First-principles data

Ta/N co-substituted rutile TiO2 (1 Ti-site Ta and 1 O-site N per 16 f.u.), energetically most favorable arrangement found, stress-free monoclinic cell (Cm), referred to ideal rutile axes with a ≤ b / DFT-LDA (remark: the same calculation in r2SCAN+rVV10 missed its lab check; functionals disagree on how polar it is; the cell is polar, so this may be a frozen ferroelectric's response; undoped rutile TiO2 comes out much too soft) / soft-mode frequency along a 57 cm-1 / soft-mode frequency along b 57 cm-1 / soft-mode frequency along c 74 cm-1 / soft-mode share of the ionic permittivity along a 0.28 / soft-mode share of the ionic permittivity along b 0.28 / soft-mode share of the ionic permittivity along c 0.41